At the SevenNet-l3i5 (machine-learned potential) level, Hg2CdSeTe2 (I-4m2) shows an isotropic shear modulus μ (Hill approximation) of 12.32 GPa, an aggregate Young's modulus Y (VRH) of 33.25 GPa, a C11 of 58.47 GPa, a C12 of 21.22 GPa, a C13 of 31.85 GPa and a C33 of 44.14 GPa.
According to MACE-MPA-0 (machine-learned potential), cubic Ta4Co7Ge6 (Im-3m) has an isotropic shear modulus μ (Hill approximation) of 101.2 GPa, an aggregate Young's modulus Y (VRH) of 259.7 GPa, a C11 of 318.1 GPa, a C12 of 140.7 GPa, a C44 of 110.5 GPa and a ν (Hill average) of 0.283.